DFT results

crystal & space group & case & functional & specific surface energy [J m⁻²] \\
\hline
nickel vanadium telluride NiVTe2 & P-3m1 & (01-11) surface & r2SCAN+rVV10 & 0.65 \\